First-principles data

When lone tungsten atom on a free-standing one-layer 1H-TaS2 membrane with one missing S atom in the top face (at the site of strongest binding) is calculated with rev-vdW-DF2, the out-of-plane position relative to the sheet center plane is -1.35 angstrom, the Bader partial charge of tungsten is 0.57 e, the Hirshfeld moment on W is 0.14 μ_B, the M_tot is 0.15 μ_B, the shortest W-S distance is 2.40 angstrom and the shortest W-Ta distance is 2.56 angstrom.

When a single F atom on freestanding 1L h-BN with one V_N defect (binding site reached from the side opposite the upper one, the two sides of the relaxed defect differing) is calculated with r2SCAN+rVV10, the out-of-plane height above the sheet mid-plane is -1.69 angstrom, the AIM atomic charge q(F) is -0.86 e, the F magnetic moment integrated in the PAW sphere is 0.00 μ_B, the shortest guest–sheet F–B distance is 1.36 angstrom, the maximal single-atom displacement in the host sheet is 1.10 angstrom and the net spin magnetisation is 0.00 μ_B.

When one Ta atom on free-standing monolayer 1H-MoSe2 with a vacancy of one Mo and three of its Se neighbours (cut from the upper face) (where it lands from above) is calculated with r2SCAN+rVV10 (remark: this method missed its lab check), the out-of-plane position relative to the sheet center plane is 0.23 angstrom.

We ran r2SCAN+rVV10 on one lead atom on free-standing monolayer 1H-WSe2 with a vacancy of one tungsten and three of its selenium neighbours (cut from the upper face) (at the site of strongest binding) and found that its out-of-plane position relative to the sheet center plane is 0.97 angstrom, its Bader partial charge of lead is 0.46 e, its Hirshfeld moment on Pb is 0.00 μ_B, its M_tot is 0.0 μ_B, its shortest Pb-Se distance is 3.03 angstrom and its shortest Pb-W distance is 3.10 angstrom.

We ran r2SCAN+rVV10 on single V atom on free-standing monolayer 1H-MoSe2 with one Se of the top layer substituted by O (at the site where it settles coming from above) (remark: this method missed its lab check) and found that its out-of-plane position relative to the sheet center plane is 2.70 angstrom.

When single Ga atom on free-standing ML 1H-WS2 with an in-plane S divacancy, both vacancies in the top face at adjacent sites (saddle-point geometry for through-sheet diffusion) is calculated with r2SCAN+rVV10, the out-of-plane position relative to the sheet center plane is 0.15 angstrom, the Bader partial charge of gallium is 0.25 e, the Hirshfeld moment on Ga is 0.03 μ_B, the M_tot is 1 μ_B, the shortest Ga-S distance is 2.36 angstrom and the shortest Ga-W distance is 2.40 angstrom.

We ran r2SCAN+rVV10 on single Sn atom on free-standing monolayer 1H-MoSe2 with one Se of the top layer substituted by O (at the site where it settles coming from above) (remark: this method missed its lab check) and found that its out-of-plane position relative to the sheet center plane is 3.30 angstrom.

We ran r2SCAN+rVV10 on the system of one Cl atom and an unsupported 1H-WSe2 monolayer with one vacant Se site in its upper face (translocation transition state) (remark: bonds of the sheet break open) and found that its out-of-plane height above the sheet mid-plane is -1.62 angstrom, its AIM atomic charge q(Cl) is -0.57 e, its Cl magnetic moment integrated in the PAW sphere is 0.08 μ_B, its shortest guest–sheet Cl–W distance is 2.32 angstrom, its maximal single-atom displacement in the host sheet is 1.59 angstrom and its energy penalty for distortion of the host sheet is 6.11 eV.

When one Fe atom on free-standing monolayer 1H-MoSe2 with a vacancy of one Mo and three of its Se neighbours (cut from the upper face) (where it lands from above) is calculated with r2SCAN+rVV10 (remark: this method missed its lab check), the out-of-plane position relative to the sheet center plane is 0.21 angstrom.

We ran r2SCAN+rVV10 on one Ca atom on free-standing monolayer 1T-HfS2 with one S vacancy in the upper face (at the transition state for passing through) and found that its out-of-plane position relative to the sheet center plane is -1.86 angstrom, its Bader partial charge of calcium is 1.51 e, its shortest Ca-S distance is 2.57 angstrom, its shortest Ca-Hf distance is 3.25 angstrom and its structural deformation energy of the sheet is 4.98 eV.

When V/GaSe monolayer with one upper-face Se monovacancy (one V atom, no substrate) (at the site where it settles coming from above) is calculated with r2SCAN+rVV10 (remark: this method missed its lab check), the out-of-plane position relative to the sheet center plane is 2.71 angstrom.

When 1T-HfSe2 monolayer, free-standing, with one top-side Se point vacancy and one Re atom (saddle-point geometry for through-sheet diffusion) is calculated with r2SCAN+rVV10, the out-of-plane position relative to the sheet center plane is -0.05 angstrom, the Bader partial charge of rhenium is -0.51 e, the Hirshfeld moment on Re is 0.40 μ_B, the M_tot is 1 μ_B, the shortest Re-Hf distance is 2.43 angstrom and the shortest Re-Se distance is 2.54 angstrom.

When one Ca atom on free-standing monolayer 1H-WS2 with two neighbouring S vacancies in the upper face (where it lands from below) is calculated with r2SCAN+rVV10 (remark: this method missed its lab check), the out-of-plane position relative to the sheet center plane is -2.52 angstrom.

When Cd/GaS monolayer with one upper-face S monovacancy (one Cd atom, no substrate) (saddle-point geometry for through-sheet diffusion) is calculated with r2SCAN+rVV10, the out-of-plane position relative to the sheet center plane is -3.82 angstrom, the Bader partial charge of cadmium is 0.80 e, the Hirshfeld moment on Cd is 0.27 μ_B, the M_tot is 0.0 μ_B, the shortest Cd-S distance is 2.45 angstrom and the structural deformation energy of the sheet is 2.75 eV.

When one Mo atom on free-standing monolayer 1H-MoTe2 with one Te vacancy in the upper face (at the transition state for passing through) is calculated with r2SCAN+rVV10, the out-of-plane position relative to the sheet center plane is -0.81 angstrom, the Bader partial charge of molybdenum is 0.56 e, the Hirshfeld moment on Mo is 0.26 μ_B, the M_tot is 4 μ_B, the shortest Mo-Mo distance is 2.42 angstrom and the shortest Mo-Te distance is 2.60 angstrom.